CaCu₂P₂ [#139], element: P | r2SCAN | mean screening shift of P 2p3/2: -0.05 eV